Crystal	Symmetry	System	Functional	Remark	Result
Ti2TaNbC2	P3m1	neutral Nb vacancy (site 1 of 2), 48-atom cell, from the pure elements	r2SCAN+SOC	doubtful: it includes the strain energy of another functional's geometry	formation energy E_f 5.30 eV
Fe (iron)	Fm-3m, no. 225	(111) surface plane, slab thickness = 11.8 Å	r2SCAN meta-GGA	doubtful	net magnetic moment μ 2.88 μ_B/atom
GeSe3Sn2	P3m1, no. 156	(11-20) surface plane, slab thickness = 6.2 Å	HSE06 hybrid DFT	-	theoretical lowest direct bandgap 1.407 eV
Cd2InNaS4	I-42m, no. 121	-	PET-OMAD-S (machine-learned potential)	-	lowest zone-center optical phonon frequency (negative if imaginary) 61.26 cm⁻¹
BeCu2I4	I-42m, no. 121	(101) surface plane, slab thickness = 15.8 Å	r2SCAN meta-GGA	-	surface energy 0.12 J/m²
KGa3	F222	-	DFT-LDA	-	theoretical largest energy gap near the Fermi level 0.315 eV; theoretical electronic gap between occupied and empty levels 0.315 eV
RhNi3	I4/mmm	-	DFT (PBEsol)	-	density of electronic states g(E) within roughly 0.2 eV on either side of the Fermi level 1.426 states/eV per atom; Fermi-surface average of vF 2.387 10⁵ m/s; DOS spin polarization near EF -36.93 %; G_Hill 110.5 GPa; Young's modulus (Voigt–Reuss–Hill average) 286.9 GPa; second-order elastic constant C11 326.4 GPa
Cs2O6PdTe	P-3m1, no. 164	(11-20) surface plane, slab thickness = 12.8 Å	vdW-DF2	doubtful: it includes the strain energy of another functional's geometry	surface energy 0.38 J/m²
Cd4SSe3Te2Zn2	Cm, no. 8	-	MACE-MPA-0 (machine-learned potential)	-	volume 29.5 Å3/atom
Ga2GeO5	Pnnm, no. 58	Se-for-O substitution (Se_O) (site 2 of 4), substitution level 1/20	r2SCAN+rVV10	-	energy of substitution 3.93 eV
Zr2TiCN2	P3m1	-	MGGAC	-	density of electronic states g(E) within roughly 0.4 eV on either side of the Fermi level 0.304 states/eV per atom
Al2GeO4	Ama2, no. 40	neutral missing O atom (v_O) (site 3 of 3), supercell size: 42 atoms	HSE06 hybrid DFT	-	theoretical largest energy gap near the Fermi level 3.832 eV; theoretical electronic gap between occupied and empty levels 3.832 eV
HgTe7Zn6	P1, no. 1	As-for-Te substitution (As_Te) (site 1 of 7), substitution level 1/14	r2SCAN+SOC	doubtful: it includes the strain energy of another functional's geometry	energy of substitution 0.89 eV
C4Si3Ta	P3m1, no. 156	vanadium-for-Si substitution (site 2 of 3), substitution level 1/12	DFT (PBEsol)	-	density of electronic states g(E) within roughly 0.4 eV on either side of the Fermi level 0.337 states/eV per atom; DOS spin polarization near EF 3.53 %; total spin magnetic moment of the cell 0.577 μ_B; highest spin magnetic moment among all atomic sites 0.583 μ_B
BrNaO2	P21/c, no. 14	(010) surface plane, slab thickness = 5.7 Å	r2SCAN+SOC	doubtful: it includes the strain energy of another functional's geometry	surface energy 0.17 J/m²
NbNi3	P63/mmc, no. 194	(0001) surface plane, slab thickness = 4.3 Å	TASK	-	density of electronic states g(E) within roughly 0.2 eV on either side of the Fermi level 0.463 states/eV per atom
AlCMo2	R3m, no. 160	(11-20) surface plane, slab thickness = 9.0 Å	HSE06 hybrid DFT	-	theoretical Eg 0.00 eV
Y2CoAg	P4/mmm	Ni substituting for Co, 1 in 8	r2SCAN meta-GGA	doubtful: it includes the strain energy of another functional's geometry	energy of substitution -0.24 eV
Cd3KLiO4	Cm, no. 8	-	vdW-DF-cx	doubtful: it includes the strain energy of another functional's geometry	E_f -1.39 eV atom⁻¹
ordered Sr0.8Ca0.2O	I4/m, no. 87	(110) surface plane, slab thickness = 22.6 Å	HISS	-	electron affinity (EA) 0.78 eV
C2HfNTi2	P3m1, no. 156	-	PET-OMat-S (machine-learned potential)	without LO-TO splitting	ω_max(Γ) 654 cm⁻¹
Br6GeScTl	P312, no. 149	(11-20) surface plane, slab thickness = 10.5 Å	HSE06 hybrid DFT	-	theoretical Eg 3.74 eV
CuPt7	Fm-3m, no. 225	Au-for-Pt substitution (Au_Pt) (next to 12 Pt), substitution level 1/28	optB86b-vdW	-	density of electronic states g(E) within roughly 0.4 eV on either side of the Fermi level 1.165 states/eV per atom
ordered Ge1.5Si1.5N4	Cc, no. 9	-	DFT (PBEsol)	-	volume 11.5 Å3/atom
Ge5Sc10Ta	Amm2, no. 38	mid pair	r2SCAN meta-GGA	-	density of electronic states g(E) within roughly 0.4 eV on either side of the Fermi level 0.739 states/eV per atom
Mg2O8Sn3	C2/m, no. 12	-	WC	doubtful	reciprocal of the direction-averaged inverse hole effective mass 2.207 m0
NbS	P3m1	Pb substituting for Nb, 1 in 18	r2SCAN+SOC	-	density of electronic states g(E) within roughly 0.4 eV on either side of the Fermi level 0.604 states/eV per atom
LaNbO4 (lanthanum niobate)	P2/c, no. 13	(010) surface plane, slab thickness = 17.0 Å	r2SCAN meta-GGA	-	surface energy 1.11 J/m²
HfTi2Sb	Cmcm	(001) surface, 7.8 Å film	DFT (PBEsol)	-	theoretical Eg 0.00 eV
O4TiV	Imm2, no. 44	(010) surface plane, slab thickness = 9.4 Å	LDA+U	doubtful: it includes the strain energy of another functional's geometry	surface energy 0.85 J/m²
AsB3N2	P3m1, no. 156	neutral missing B atom (v_B) (site 3 of 6), supercell size: 48 atoms	r2SCAN+rVV10	-	density of electronic states g(E) within roughly 0.4 eV on either side of the Fermi level 0.045 states/eV per atom
ClHLu	R-3m, no. 166	2D slab, 3 layers thick	LDA (VWN)	-	density of electronic states g(E) within roughly 0.2 eV on either side of the Fermi level 0.145 states/eV per atom